Simulation summary

Crystal & Case & Theory & Remark & Result \\
\hline
freestanding (110)-oriented nonpolar Pbcn Hf0.5Zr0.5O2 thin film with a thickness of 4 cation layers & indexed with a = 5.0 Å, b = 5.7 Å, c = 5.2 Å, alternating Hf/Zr layers, coverage of 3 H2O per 39 Å² surface cell on each side & r²SCAN+rVV10 & not checked against measurements; it may have no barrier to the lower form; some molecules are loosely bound and turn easily; sensitive to the arrangement of H; only metastable & average bond distance in metal layer 1 counting from the face with the higher vacuum energy 2.086 Å; average bond distance in metal layer 2 counting from the face with the higher vacuum energy 2.090 Å; average bond distance in metal layer 3 counting from the face with the higher vacuum energy 2.092 Å; average bond distance in metal layer 4 counting from the face with the higher vacuum energy 2.106 Å \\
hydroxylated m-HfO2(-111) with terminal and bridging OH coverages of 2.3 and 2.3 nm⁻² & intact adsorbed W(NtBu)2(NMe2)2, adsorbed at an areal density of 0.57/nm² & r²SCAN on r²SCAN+rVV10 geometries & at best metastable, as a reacted form is lower & ΔE_vac relative to the adsorbate-free surface -0.66 eV \\
A-type lanthanum oxide & substitutional Si on the La site complexed with substitutional Sr on the La site (Si_La–Sr_La), net charge 0 e & r2SCAN & - & net Bader charge of one lanthanum atom located 3.6 Å from the centre of the defect 2.11 e; net Bader charge of one oxygen atom located 4.3 Å from the centre of the defect -1.45 e; mean Bader charge per atom for 2 O atoms lying 4.4 Å from the defect center -1.40 e; net Bader charge of one oxygen atom located 4.8 Å from the centre of the defect -1.37 e; mean Bader charge per atom for 2 La atoms lying 5.0 Å from the defect center 2.08 e; net Bader charge of one oxygen atom located 5.3 Å from the centre of the defect -1.40 e \\
α-cristobalite SiO2(101) with 4.9 Si-CH3 per nm² & band of the umbrella of CH3 bonded to Si (8 modes per cell), 1.6 nm² cell & PBEsol & not checked against measurements; rough, from few k-points & IR band intensity per simulation cell (sum over both field directions parallel to the surface) 48 km/mol \\
Si (silicon) & Bi on a lattice site complexed with a N interstitial defect (Bi_Si–N_i), charge +1, spin 1/2, about Cs symmetry, nucleus: Si with 1 N at 1.76 Å and 3 Si at 2.33 to 2.41 Å, 3.08 Å from the atom with the most spin & DD-PBE0 on HSE06 geometries & sensitive to the k-mesh; the isotropic part lacks core polarization & Si-29 contact hyperfine constant -55.2 MHz; ²⁹Si anisotropic hyperfine parameter b (with A∥ = a + 2b) -3.28 MHz \\
reaction of [Pt(OH)4(H2O)2] with C2H4O2 in water to give [Pt(C2H3O2)(OH)3(H2O)2] and H2O & ligand, in any protonation state: acetate & ωB97M-V/C-PCM//B3LYP-D4 with no outer waters & not checked against measurements, and ωB97M-V/SMD's mean absolute error on binding constants is 9.3 log units & log10(K_eq) at T = 25 °C 7.3 \\
Sb at the [1-10] Σ19 (116) symmetric tilt grain boundary in bcc Mo & area per solute atom of 0.61 nm² & RPBE & the same calculation in r2SCAN missed its lab check & energy change on moving the solute from a substitutional site in bulk Mo to the most stable segregation site -1.17 eV \\
amorphous InGaZnO_x (In/Ga/Zn molar ratio 2/1/3) & O atom (bonded to 2 In and 2 Zn; 2.98 Å from the defect) at an O vacancy (charge 0; the missing O was bonded to 2 In and 1 Zn; nearest metals In at 2.0 Å, Zn at 2.3 Å, In at 2.6 Å, Zn at 2.6 Å and In at 3.0 Å) & HSE06 on r²SCAN geometries & such values missed their lab check; a learned potential made the glass; it may ionize in a larger cell & oxygen-17 quadrupolar coupling C_Q 3.56 MHz \\
amorphous InGaZnO_x (In/Ga/Zn molar ratio 1/1/2) & Ga atom (neighbours O at 1.91, 1.92, 1.96 and 1.98 Å; H at 1.66 Å; nearest metal Zn at 2.84 Å; 1.66 Å from the defect) at interstitial H (charge -1; as H on metal; nearest metals Ga at 1.7 Å, Zn at 1.8 Å, Zn at 2.3 Å, Ga at 2.4 Å and Ga at 3.5 Å) & r2SCAN & not checked against measurements; a learned potential made the glass; usually not the lowest form at this charge; without the cell's charged background, about 0.2 eV higher per unit of positive charge; with the core hole its sign may differ & initial-state gallium 1s core-electron binding energy minus its mean value in the film without defects 0.02 eV; initial-state Ga 1s core-level binding energy shift relative to the same atom in the defect-free structure -0.22 eV \\
α-alumina & substitutional F on the O site complexed with a missing O atom (F_O–v_O), spin state with total moment 0 μB for defect charge +1 and 1 μB for defect charge 0, metastable form of the defect at charge +1 & HSE06 & such energies were too low in their lab check & vertical defect-to-conduction-band transition energy, initial charge 0 3.14 eV; vertical PL energy, valence band hole captured by the defect at q = 0 4.97 eV \\
WF6 on Si-terminated tetragonal WSi2(112) with 4.8 CH3 nm⁻² preadsorbed & in-plane cell area 1.24 nm² & rev-vdW-DF2 & - & maximum W–F bond distance in the adsorbate 1.89 Å \\
rocksalt Al0.75Sc0.25N co-doped with 2.08% Ca on the cation sublattice and 2.08% O on the anion sublattice & fully relaxed, single Al35Sc12CaN47O SQS & r²SCAN+rVV10 & - & crystal volume per cation-sublattice site 18.37 Å3 \\